First-principles data

LAK on r2SCAN geometries run on a-Ga-Zn-O (cation ratio Ga:Zn = 1:1), O atom (bonded to 2 Ga and 1 Zn; 3.23 Å from the defect) at an O vacancy (charge 0; the missing O was bonded to 1 Ga and 3 Zn; nearest metals Zn at 1.5 Å, Ga at 1.7 Å, Zn at 1.8 Å, Zn at 2.5 Å and Ga at 3.3 Å) (remark: such values missed their lab check; a learned potential made the glass) finished: ¹⁷O quadrupolar coupling constant C_Q = 4.89 MHz
r2SCAN on r2SCAN+rVV10 geometries run on bare (100) face of TiN, F atom (bonded to Ti of the surface) of reacted hexafluorobutadiene (split into C4F5 (on Ti) and F (on Ti)), coverage = 0.86/nm2 (remark: other products may be lower) finished: Q_Bader of F (ground state) = -0.68 e, Q_Bader of F (final state, incl. core-hole charge) = 0.00 e, core-hole-induced increase in the adsorbate's Bader electron count (overestimates CT) = 0.39
r2SCAN+rVV10 run on 2H-WSe2, palladium in an interstitial position finished: Bader charge of the Pd atom in charge state 0 = -0.02 e
r2SCAN run on wurtzite GaN with La on 8.33% of the cation sites, (0001) film at 0% biaxial strain, one quasi-random Ga44La4N48 cell (remark: not checked against measurements) finished: thickness coupling coefficient kt² = 1.9 %